{"compound": "the gas-phase reaction Si(CH3)3(N(CH3)2) → SiH(CH3)3 + CH3NCH2", "method": "transition-state theory on CCSD(T)//PBE0-D3(BJ) with Lindemann falloff", "remark": "the same calculation in ωB97M-V missed its lab check on main-group rates", "log10 k(T, p) in s⁻¹ for T = 300 °C, p = 100 Pa, bath gas N₂": -18.6}